{"compound": "CuAu-I ordered InGaAs2", "space_group": "P-4m2", "system": "Zn on Ga's site, In and Ga in alternate (001) planes (the real alloy is mostly random), charge -1", "method": "DFT (r2SCAN)", "remark": "such values missed their lab check; one k-point can split like atoms by about 0.3 eV", "As 3d core-electron binding energy shift ΔCEBE referenced to defect-free bulk (initial-state model, mean of 4 atoms at a distance of 2.5 Å from the defect centre) [eV]": -0.49}